First-principles data

[r2SCAN+U] TiMnSr3O7 [I4mm, no. 107], evaluated at temperature T = 600 K: lattice heat conductivity = 3.3 W/(m K), isotopically pure lattice thermal conductivity = 3.3 W/(m K), phonon thermal conductivity κph in grains of size 100 nm = 2.9 W/(m K), lattice heat diffusivity = 1.1 mm²/s, constant-volume heat capacity = 3.12 MJ/(m³ K), Cv-weighted anharmonic phonon linewidth as % of frequency = 6.5
[r2SCAN] tetragonal Cu3YBa2O6 [P4/mmm, no. 123], evaluated at temperature T = 300 K: lattice heat conductivity = 4.1 W/(m K), isotopically pure lattice thermal conductivity = 4.1 W/(m K), phonon thermal conductivity κph in grains of size 100 nm = 3.2 W/(m K), lattice heat diffusivity = 1.7 mm²/s, constant-volume heat capacity = 2.40 MJ/(m³ K), Cv-weighted anharmonic phonon linewidth as % of frequency = 3.2